DFT results

r2SCAN+U predicts that BeFeSiO$_{4}$ [R3, no. 146] has a calculated density of 3.47 g cm⁻³ and an E$_{hull}$ (compound itself excluded from the hull) of 23 meV per atom.
r2SCAN predicts that Mg$_{6}$Pd$_{3}$Sn [Cmmm, no. 65] has a compression modulus of 66 GPa.
PBEsol predicts that the (331) face of Pd$_{2}$Al [Fm$\bar{3}$m, no. 225] has a surface formation energy of 1.61 J m⁻².
r2SCAN gives Ti2GeSi3 [C2] a computed E$_{g}$ of 0.00 eV.
r2SCAN gives Al$_{2}$Ti$_{2}$SnGeSiO$_{13}$ [P3, no. 143] (remark: without LO-TO splitting) a highest phonon wavenumber at q = 0 (without LO–TO splitting) of 1165 1/cm.
r2SCAN predicts that TiTa$_{3}$ [Pm$\bar{3}$n, no. 223] has an E$_{form}$ of 0.03 eV/atom.
r2SCAN predicts that La$_{2}$Ti$_{4}$O$_{11}$ [P6$_{3}$, no. 173] has a shear modulus G of 58 GPa and a tensile modulus of 153 GPa.
r2SCAN+rVV10 predicts that Ra$_{6}$Pt$_{2}$TlBi [Amm2, no. 38] has a compression modulus of 24 GPa.
Meep, on r2SCAN with the gap of HSE06 gives RbBa$_{4}$Zr$_{4}$N$_{8}$F [P4/nmm, no. 129] a wire-grid PER at 193 nm of 42.0 dB and a wire-grid polarizer transmittance at 193 nm of 27 %.
r2SCAN gives Mg3B7 [P6/m] a calculated density of 2.50 g cm⁻³, a crystal binding energy relative to isolated atoms of 4.89 eV/atom and a DOS at the Fermi level of 0.253 per eV per atom.
r2SCAN+rVV10 gives ordered In$_{2}$Te$_{3.5}$Se$_{1.5}$ [Pm, no. 6] a shear modulus G of 17 GPa and a tensile modulus of 41 GPa.
r2SCAN predicts that Cs4MgBi2 [Pbca] has an E$_{form}$ of -0.50 eV/atom.
r2SCAN+rVV10 predicts that aluminum antimonide has a r2SCAN phonon thermal conductivity in the a direction at 300 K from Boltzmann transport theory of 56.30 W/mK, a κ$_{lat}$,b (300 K, BTE, r2SCAN) of 56.30 W/mK, a lattice thermal conductivity along [001] at 300 K obtained by solving the BTE with r2SCAN force constants of 56.30 W/mK, a phonon mean free path at 50% cumulative lattice thermal conductivity at 300 K (BTE, r2SCAN) of 322.8 nm, a direction-averaged phonon thermal conductivity of the isotopically pure crystal at 300 K from the Boltzmann transport equation with r2SCAN of 58.70 W/mK and a four-phonon (4ph) share of scattering among the phonons responsible for heat transport at 300 K from the Peierls–Boltzmann equation in r2SCAN of 21.0 %. Measurements on it find a thermal conductivity of 60 W/(m K) (298 K, undoped).
r2SCAN predicts that wurtzite-derived Zn$_{3}$WN$_{4}$ has a lattice thermal conductivity along the most conductive direction at 300 K (BTE, r2SCAN) of 41.30 W/mK.
SCAN gives LiBa2SrGaP2H2S [Pmm2] a volume per atom of 20.8 Å^3/atom.
r2SCAN+rVV10, harmonic gives Hf$_{4}$Be$_{2}$GeSiTe$_{2}$ [Pmm2, no. 25] (element: Ge) a r2SCAN wavenumber of the lowest Γ-point optical phonon (negative when imaginary) of 85 1/cm, a highest q = 0 phonon frequency from the analytic part of the r2SCAN dynamical matrix of 687 1/cm, a lowest r2SCAN vibrational frequency among modes that double the unit cell (negative for an imaginary mode) of 65 1/cm, a largest imaginary phonon frequency (r2SCAN, given as negative, 0 if none) of 0 1/cm, an upper limit of the r2SCAN phonon spectrum of 699 1/cm and a r²SCAN mean phonon frequency of 243 1/cm.